DFT results

Sc2Co3Si (P63/mmc), (10-12) surface | RPBE | RPBE ΔE_ads(*N) -1.30 eV
trigonal Mn3Ru6SbSn2 (P-3m1), (11-20) surface plane | RPBE | RPBE ΔE_ads(*N) -0.61 eV | RPBE ΔE_ads(*O) -0.15 eV | RPBE adsorption energy of N relative to that of O -0.46 eV
Ba4SrAs4 (Cmce), (001) surface | RPBE | RPBE ΔE_ads(*N) 0.92 eV
monoclinic Pt7Sc3Si4 (C2/m), (112) surface plane | RPBE | RPBE ΔE_ads(*N) 0.05 eV
trigonal Mn2Ru3Sn (P-3m1), (11-20) surface plane | RPBE | RPBE ΔE_ads(*N) -1.02 eV | RPBE ΔE_ads(*O) -0.68 eV | RPBE adsorption energy of N relative to that of O -0.34 eV
hexagonal Co3GaTa2 (P6_3/mmc), (11-22) surface plane | RPBE | RPBE ΔE_ads(*N) -1.88 eV
La4Sb2O (I4/mmm), (112) surface | RPBE | RPBE ΔE_ads(*N) -2.34 eV
hexagonal ScS (scandium monosulfide) (P6_3/mmc), (10-10) surface plane | RPBE | RPBE ΔE_ads(*N) -0.90 eV
orthorhombic InNd2Ni2 (Immm), (112) surface plane | RPBE | RPBE ΔE_ads(*N) -0.67 eV
Al2BiSb (I-42d) | RPBE | RPBE ΔE_ads(*N) 0.70 eV
L12 scandium trialuminide (Pm-3m), (111) surface plane | RPBE | RPBE ΔE_ads(*N) -0.89 eV
Sc7ZrNiCuGe6 (P-1), (010) surface | RPBE | RPBE ΔE_ads(*N) -1.00 eV
hexagonal B2Ni13Th3 (P6/mmm), (0001) surface plane | RPBE | RPBE ΔE_ads(*N) -0.41 eV
trigonal CSc3Se2 (P-3m1), (01-12) surface plane | RPBE | RPBE ΔE_ads(*N) -0.90 eV
tetragonal PTa3 (I-42m), (110) surface plane | RPBE | RPBE ΔE_ads(*N) -1.56 eV
monoclinic Ba12Bi5Ni2Te (Pm), (10-1) surface plane | RPBE (remark: relaxed again to a volume 8% larger than its try's) | RPBE ΔE_ads(*N) -0.87 eV
Pr4N2F (R-3m), (0001) surface | RPBE | RPBE ΔE_ads(*N) -0.83 eV
orthorhombic Ir2Os (Immm), (101) surface plane | RPBE | RPBE ΔE_ads(*N) -0.43 eV | RPBE ΔE_ads(*O) 0.48 eV | RPBE adsorption energy of N relative to that of O -0.91 eV
Mn2Fe7Si3 (P3m1), (10-14) surface | RPBE | RPBE ΔE_ads(*N) -1.11 eV
cubic BIr3Sc (Pm-3m), (111) surface plane | RPBE | RPBE ΔE_ads(*N) -0.80 eV
tetragonal C5TaZr4 (I4/m) | RPBE | RPBE ΔE_ads(*N) -0.26 eV
monoclinic CaCoSi2 (P2_1/m), (100) surface plane | RPBE | RPBE ΔE_ads(*N) -0.25 eV
orthorhombic AlNi7P (Pmmm), (001) surface plane | RPBE (remark: relaxed again to a volume 10% larger than its try's) | RPBE ΔE_ads(*N) -0.45 eV